Computed values

[r²SCAN] ordered Hf2.5Ti2.5Si3 in Amm2, orthorhombic: L* value = 79, CIE 1976 a* coordinate = 0.00, b* coordinate in CIELAB colour space = 2, chroma C* = 2
[r²SCAN] Pd3Au2Zn2 in R-3m: L* value = 81, CIE 1976 a* coordinate = 0.00, b* coordinate in CIELAB colour space = 4, chroma C* = 4
[r²SCAN] intermetallic V6IrSn in Pm-3, cubic: L* value = 84, CIE 1976 a* coordinate = -2, b* coordinate in CIELAB colour space = 2, chroma C* = 3
[r²SCAN] Pt3Si in P21/m: L* value = 79, CIE 1976 a* coordinate = 1, b* coordinate in CIELAB colour space = 6, chroma C* = 6
[r2SCAN+rVV10] Ba2SnBiAs in P21/m: L* value = 68, CIE 1976 a* coordinate = 2, b* coordinate in CIELAB colour space = -4, chroma C* = 4
[r²SCAN] lanthanum iridium copper antimonide (La2Ir3CuSb4) in P-4m2, tetragonal: L* value = 69, CIE 1976 a* coordinate = 1, b* coordinate in CIELAB colour space = -2, chroma C* = 2
[r²SCAN] nickel rhodium copper antimonide (NiRhCuSb) in F-43m, cubic: L* value = 68, CIE 1976 a* coordinate = 1, b* coordinate in CIELAB colour space = -2, chroma C* = 3
[r²SCAN] intermetallic Sc3Pt2Zn3 in P-62m, hexagonal: L* value = 81, CIE 1976 a* coordinate = -5, b* coordinate in CIELAB colour space = 5, chroma C* = 8
[r²SCAN] SrPd2SbAs in P4/nmm: L* value = 80, CIE 1976 a* coordinate = -2, b* coordinate in CIELAB colour space = 30, chroma C* = 30
[r²SCAN] intermetallic V3W4Cr in P4/mmm, tetragonal: L* value = 80, CIE 1976 a* coordinate = -1, b* coordinate in CIELAB colour space = 2, chroma C* = 2
[r²SCAN] yttrium copper phosphide (YCuP2) in Fmm2, orthorhombic: L* value = 71, CIE 1976 a* coordinate = -1, b* coordinate in CIELAB colour space = -3, chroma C* = 3
[r2SCAN+rVV10] AgSb6Te10 in R-3m, rhombohedral: L* value = 85, CIE 1976 a* coordinate = 1, b* coordinate in CIELAB colour space = -4, chroma C* = 4